{"compound": "surface step [AlH2(acac)]_ads → [AlH2]_ads + [acac]_ads on the Al/Ru-terminated (110) facet of RuAl", "system": "acac: acetylacetonate", "method": "harmonic transition-state theory on RPBE//rev-vdW-DF2", "remark": "only an estimate, as no saddle converged", "log10(k_f/s⁻¹) at 200 °C": -27.3, "log10(k_f/s⁻¹) at 300 °C": -20.7, "log10(k_f/s⁻¹) at 400 °C": -16.1, "base-10 logarithm of the per-site reverse rate constant in s⁻¹ at 300 °C and unit coverages": -0.9, "log10 of the probability of reaction per surface impingement from the gas at 300 °C": -13.8}
{"compound": "the reaction HCOOH* → CHOH* + O* on Rh(211) precovered with 1.7 (EtCp) per nm²", "system": "1.78 nm² cell", "method": "harmonic transition-state theory on RPBE//rev-vdW-DF2", "log10(k_f/s⁻¹) at 200 °C": 0.2, "log10(k_f/s⁻¹) at 300 °C": 2.3, "log10(k_f/s⁻¹) at 400 °C": 3.7, "base-10 logarithm of the per-site reverse rate constant in s⁻¹ at 300 °C and unit coverages": -0.1}